Calculated properties

formula & symmetry & functional & remark & result \\
\hline
Sr4N2FBr & R-3m & HSE06 & - & energy of formation -1.6 eV/atom \\
CdFeMn & Pnma, orthorhombic & HSE06 & - & net moment 2.4 μB/atom \\
GeLi2PbSe4 & I-42m, tetragonal & HSE06 & - & volume 24 Å³/atom \\
CuLi2Sr & Cmcm, orthorhombic & PET-OMat-S (machine-learned potential) & without LO-TO splitting & top optical phonon 340 cm-1 \\